DFT results

| formula | space group | system | measured | theory | remark | result |
|---|---|---|---|---|---|---|
| Hf$_{3}$TiBi$_{2}$P$_{2}$ | P3m1 | - | - | DFT-PBEsol | - | ΔE$_{f}$ -0.9 eV atom⁻¹ |
| w-boron nitride | P6$_{3}$mc | shear strain of +3.38% between the [1$\bar{1}$00] and [11$\bar{2}$0] directions | unstrained BN (hexagonal, P63/mmc): static permittivity 4.15 (ceramic, 298 K, hot-pressed, field parallel to pressing direction, 100 Hz to 100 MHz) | DFT-PBEsol | - | total (electronic + ionic) dielectric constant 7 |
| Lu2N | R-3m | - | - | hybrid DFT (HSE06) | - | bulk elastic modulus 98 GPa |
| Sr2SnI6 | C2/m | +1.5% biaxial strain in the (001) plane | - | rVV10 | - | calculated band gap 2.2 eV |
| CsMgAuSe2 | P2/c | - | - | SevenNet-l3i5 (machine-learned potential) | - | ΔE$_{f}$ -1.0 eV atom⁻¹ |
| MoAu | Pmmn | on the lattice of TaAu | - | DFT (r2SCAN) | - | DOS near E$_{F}$ (about ±0.2 eV) 0.763 states/eV per atom |
| Pt4GaAl3 | P4/mmm | - | - | SCAN | - | DOS near E$_{F}$ (about ±0.2 eV) 0.311 states/eV per atom |
| ZrGe | Cmcm | +3% biaxial strain in the (001) plane | - | HSE12 | - | lowest zone-center optical phonon frequency (negative if imaginary) 92.60 cm⁻¹ |
| As4Se3Te3 | Cm | -2% biaxial strain in the (100) plane | - | r²SCAN+D3(BJ) | without LO-TO splitting | highest-frequency Γ mode without LO–TO splitting 241 cm⁻¹ |
| CaCdSe2 | R-3m | on the lattice of CaMgSe2 | - | DFT-PBEsol | - | calculated band gap 1.7 eV |
| FeIn | Pm$\bar{3}$m | - | - | DFT (LDA) | - | DOS near E$_{F}$ (about ±0.2 eV) 1.404 states/eV per atom; average v$_{F}$ 2.759 10⁵ m/s; spin polarisation in the vicinity of the Fermi level -58.27 %; largest on-site spin moment 1.677 Bohr magnetons |
| Ni$_{2}$PdSn | I4/mmm | lattice fixed to that of Ni$_{2}$AuSn | - | DFT (r2SCAN) | - | calculated band gap 0.0 eV |